First-principles data

U(C₂O₄)₂·2H₂O (space group C2/c)
functional: r2SCAN+rVV10
bulk-to-shear modulus ratio: 2.46
P-wave velocity V_P: 4.01 km/s
v_t: 2.06 km/s
mean sound speed: 2.30 km/s
Θ_D: 312 K
glass limit of κ_lat: 0.94 W/mK

C₁₄H₈Cl₄N₂OS (space group P1̄)
functional: r2SCAN+rVV10 shifted to the HSE06 gap
n(589 nm) at 29° from c: 1.72
n (λ = 589 nm, E at 17° to a): 1.95
n (λ = 589 nm, E at 53° to b): 2.04

Mg5TiAu6 (space group Immm)
functional: DFT-r2SCAN
Bader volume averaged over Mg sites: 5.7 Å^3
Bader volume averaged over Ti sites: 10.1 Å^3
Bader volume averaged over Au sites: 28.5 Å^3

BaAuSe₂ (space group P4mm)
functional: r2SCAN+rVV10
Ba 5d projected DOS at the Fermi level (states/eV per Ba atom): 0.023
Au 5d projected DOS at the Fermi level (states/eV per Au atom): 0.12
Se 4p projected DOS at the Fermi level (states/eV per Se atom): 0.25

BaAg2Al3 (space group P6/mmm)
functional: DFT-r2SCAN
Ba 5d projected DOS at the Fermi level (states/eV per Ba atom): 0.43
Ag 4d projected DOS at the Fermi level (states/eV per Ag atom): 0.049
Al 3p projected DOS at the Fermi level (states/eV per Al atom): 0.37

Mg₅Rh (space group C2/m)
functional: DFT-r2SCAN
ρλ product along the least favorable axis: 19.7 ×10⁻¹⁶ Ω m²

RbCuMn₂Cl₈ (space group P3̄)
functional: r2SCAN+U+rVV10 shifted to the HSE06 gap
long-wavelength index of refraction: 2.75
high-frequency dielectric constant: 7.59
optical constant n at 589 nm: 1.52
long-wavelength birefringence: 0.269
Δn at 589 nm: 0.058
lowest photon energy with direct absorption coefficient α_dir ≥ 1 μm⁻¹: 0.93 eV

K₂Al(CO₃)(PO₄) (space group P2₁/m)
functional: r2SCAN shifted to the HSE06 gap
refractive index n_b at 589 nm: 1.50
n (λ = 589 nm, E at 13° to a): 1.54
n(589 nm) at 11° from c: 1.57

Zr₃Au₄Ga₂ (space group C2/m)
functional: DFT-r2SCAN
minimum gold–gallium bond distance d_min: 2.58 Å
minimum zirconium–gold bond distance d_min: 2.98 Å
minimum zirconium–gallium bond distance d_min: 2.99 Å

ScZrSi (space group P6̄2m)
functional: DFT-r2SCAN
electric field gradient V_zz at Sc: -1.16 ×10²¹ V/m²
EFG asymmetry (Sc): 0.19
magnitude of the Sc quadrupole coupling constant: 6.16 MHz
highest-frequency Sc NQR line: 1.31 MHz
electric field gradient V_zz at Zr: 1.28 ×10²¹ V/m²
EFG asymmetry (Zr): 0.66

LaRuRh₂B (space group P4/mmm)
functional: DFT-r2SCAN
number of electrons in occupied 4d states per Rh atom: 8.2
E_F-referenced center of mass of the occupied Rh 4d partial DOS: -2.53 eV
number of electrons in occupied 2p states per B atom: 2.4
E_F-referenced center of mass of the occupied B 2p partial DOS: -4.00 eV

Sr4Ag (space group Fdd2)
functional: DFT-r2SCAN
number of electrons in occupied 4d states per Ag atom: 9.9
E_F-referenced center of mass of the occupied Ag 4d partial DOS: -5.33 eV